{"compound": "Hg₂CdSeTe₂", "space_group": "Cm", "method": "DFT-PBEsol", "B0 [GPa]": 44}
{"compound": "zinc-blende BeS", "space_group": "F-43m", "system": "+1% biaxial strain in the (110) plane", "method": "DFT-PBEsol", "wavenumber of the lowest-lying optical phonon at the Brillouin zone centre (negative if imaginary) [1/cm]": 556.6, "mean phonon thermal conductivity κph at a temperature of 300 K [W m-1 K-1]": 161.3, "lattice thermal conductivity (κxx + κyy + κzz)/3 at 300 K with one isotope per element [W m-1 K-1]": 175.5}
{"compound": "Co₂RhNi₃Zn₆", "space_group": "Immm", "method": "DFT (r2SCAN)", "average bond length from Co to its 8 closest atoms [Å]": 2.463}
{"compound": "MoGeO₂", "space_group": "C2/m", "method": "DFT-PBEsol", "remark": "doubtful: it relaxed to a cell whose proportions differ from the given one's by over 8%", "volume [Å³ per atom]": 11.7}